Calculated properties

crystal & space group & system & functional & remark & result \\
\hline
rock-salt ZrN & Fm-3m & (110) slab, 9.7 Å film & DFT (LDA) & - & density of states within about 0.2 eV of the Fermi level 0.354 states/eV per atom \\
Cd5S4Se & R3m & (11-20) surface, 8.5 Å film & DFT-r2SCAN & - & electron affinity 4.2 eV \\
metacinnabar (HgS) & - & (110) slab, 8.3 Å film & PET-MAD-S 1.6 (machine-learned potential) & - & surface energy 0.2 J/m2 \\
GeSi4 & R3m & neutral Si vacancy (site 3 of 8), 30-atom cell & DFT-r2SCAN & - & calculated gap between filled and empty levels 0.000 eV \\
AlN & - & sheet & DFT-PBEsol & - & ionization energy 5.4 eV \\
GaAl4N5 (gallium aluminum nitride) & C2/m & - & DFT-PBE & - & lattice constant a 9.644 Å; lattice constant b 2.907 Å; lattice constant c 7.125 Å \\
MoGeSi & I4mm & (110) slab, 4.6 Å film & DFT-PBEsol & - & surface energy 2.1 J/m2 \\
FeCo2Pt intermetallic & Pmmm & - & DFT-r2SCAN & - & net moment 1.7 μB/atom \\
In2AlSb3 (indium aluminum antimonide) & P3m1 & (11-20) slab, 4.5 Å film & DFT-PBE & doubtful: it includes the strain energy of another functional's geometry & surface energy 0.3 J/m2 \\
PbBrI & P3m1 & - & HSE06@PBE & - & calculated smallest direct gap 3.098 eV \\
NbV3O8 (niobium vanadium oxide) & Pmm2 & N-on-O substitution (N(O)) (site 1 of 6), 12.5% N & optB86b-vdW & - & density of states within about 0.4 eV of the Fermi level 0.354 states/eV per atom; spin polarisation near the Fermi level 18.68 %; net spin moment of the cell 0.766 μB; largest spin moment on one atom 0.623 μB \\
FeBiI (iron bismuth iodide) & Pmn21 & (100) slab, 3.7 Å film & DFT-PBE & - & density of states within about 0.2 eV of the Fermi level 1.054 states/eV per atom; spin polarisation near the Fermi level -36.17 %; largest spin moment on one atom 2.775 μB \\